Computed values

compound; symmetry; system; method; remark; highest-frequency Γ mode without LO–TO splitting [cm^-1]
tetragonal MgIn₂SnAs₄; I4̄2m, no. 121; external pressure of 0.5 GPa; MACE-MPA-0+D3(BJ) (machine-learned potential); without LO-TO splitting; 310
monoclinic VSnSSe₃; Cm, no. 8; cell parameters taken from ZrSnSSe₃; rVV10; "doubtful: the cells may differ in a second way, such as a distortion that only some of them made, so their differences needn't come from the stated change; without LO-TO splitting"; 306
ZrBiSe; Immm; on the lattice of ZrSbSe; MACE-MPA-0 (machine-learned potential); without LO-TO splitting; 223
ScZrCoZn; P4mm; +3% shear strain between [001] and [100]; PET-OMat-S (machine-learned potential); without LO-TO splitting; 235